| compound | symmetry | functional | result |
|---|---|---|---|
| Rb2TaNiSe4 (rubidium tantalum nickel selenide) | Fddd | r2SCAN+rVV10 | electrons per atom (filled shells, Rb 4p) 6.0; band centre from the valence band top (filled shells, Rb 4p) -11.34 eV; electrons per atom (filled shells, Ni 3d) 8.7; band centre from the valence band top (filled shells, Ni 3d) -1.66 eV; electrons per atom (filled shells, Ta 5d) 3.9; electrons per atom (filled shells, Se 4p) 4.7 |
| TlCoGaO4 (thallium cobalt gallium oxide) | Imma | r2SCAN+U | electrons per atom (filled shells, Tl 6s) 0.7; band centre from the valence band top (filled shells, Tl 6s) -5.97 eV; electrons per atom (filled shells, Tl 6p) 0.7; band centre from the valence band top (filled shells, Tl 6p) -3.89 eV; electrons per atom (filled shells, Co 3d) 7.2; band centre from the valence band top (filled shells, Co 3d) -2.54 eV |
| Rb2NbF6 | P-3m1 | r2SCAN | electrons per atom (filled shells, Rb 4p) 6.0; band centre from the valence band top (filled shells, Rb 4p) -11.59 eV; electrons per atom (filled shells, Nb 4d) 2.5; band centre from the valence band top (filled shells, Nb 4d) -5.68 eV; electrons per atom (filled shells, F 2p) 5.6; band centre from the valence band top (filled shells, F 2p) -6.38 eV |
| intermetallic Sc2PdGa2 | C2/m | r2SCAN | electrons per atom (filled shells, Ga 4p) 2.6; band centre from the Fermi level (filled shells, Ga 4p) -2.31 eV |
| CsAgZrTe3 (cesium silver zirconium telluride) | P21/m | r2SCAN+rVV10 | electrons per atom (filled shells, Te 5s) 1.8; band centre from the valence band top (filled shells, Te 5s) -11.16 eV; electrons per atom (filled shells, Te 5p) 4.7; band centre from the valence band top (filled shells, Te 5p) -2.53 eV |
| ZnNiRhO4 | Imma | r2SCAN+U | electrons per atom (filled shells, O 2p) 5.1; band centre from the Fermi level (filled shells, O 2p) -4.18 eV |
| intermetallic LaIr2Al3 | C2/m | r2SCAN | electrons per atom (filled shells, Al 3p) 2.1; band centre from the Fermi level (filled shells, Al 3p) -3.71 eV |
| HfSnF6 (hafnium tin fluoride) | P2/c | r2SCAN+rVV10 | electrons per atom (filled shells, Hf 5d) 1.4; band centre from the valence band top (filled shells, Hf 5d) -5.26 eV; electrons per atom (filled shells, Sn 5s) 1.8; band centre from the valence band top (filled shells, Sn 5s) -2.68 eV; electrons per atom (filled shells, Sn 5p) 0.7; band centre from the valence band top (filled shells, Sn 5p) -4.28 eV |
| Sc4Pt2Ga | R-3m | r2SCAN | electrons per atom (filled shells, Ga 4p) 2.7; band centre from the Fermi level (filled shells, Ga 4p) -2.61 eV |
| Sr3OS2 | P-3m1 | r2SCAN | electrons per atom (filled shells, O 2p) 5.4; band centre from the valence band top (filled shells, O 2p) -1.21 eV; electrons per atom (filled shells, S 3p) 5.4; band centre from the valence band top (filled shells, S 3p) -1.17 eV |
| Cs3YAc2Se6 (cesium yttrium actinium selenide) | C2/m | r2SCAN+rVV10 | electrons per atom (filled shells, Se 4p) 4.9; band centre from the valence band top (filled shells, Se 4p) -1.03 eV |
| Sr6N3Br2F | P-3m1 | r2SCAN | electrons per atom (filled shells, N 2p) 4.9; band centre from the valence band top (filled shells, N 2p) -0.32 eV; electrons per atom (filled shells, Br 4p) 5.7; band centre from the valence band top (filled shells, Br 4p) -4.14 eV; electrons per atom (filled shells, F 2p) 5.8; band centre from the valence band top (filled shells, F 2p) -5.93 eV |